compound  space group  system  method  remark  result
CdHgSe$_8$Zn$_6$  No. 156  lattice fixed to that of CdHgZn$_6$S$_8$  r2SCAN  -  average nearest-neighbor distance 2.369 Å; mean distance between the selenium site and the 4 closest atoms 2.393 Å
CdPt$_5$  No. 65  -  PET-OMAD-S (machine-learned potential)  -  VRH shear modulus G 61.33 GPa; VRH-averaged elastic modulus E 168.7 GPa; Voigt-Reuss-Hill Poisson ratio ν$_{VRH}$ 0.376; longitudinal sound speed in the polycrystalline material 3.976 km/s; shear sound speed (polycrystalline) 1.775 km/s; Debye temperature from elastic constants 239.3 K
As$_4$B$_3$In$_3$Sb$_2$  No. 156  -  PBEsol  -  density of states within about 0.4 eV of the Fermi energy 0.247 states/eV per atom; VRH shear modulus G 23.50 GPa; VRH-averaged elastic modulus E 62.89 GPa; single-crystal elastic constant C11 83.56 GPa; single-crystal elastic constant C12 36.90 GPa; single-crystal elastic constant C13 58.56 GPa
CGaW$_2$  No. 160  lattice fixed to that of V$_2$GaC  r2SCAN  without LO-TO splitting  ω$_{max}$(Γ) 794 cm^-1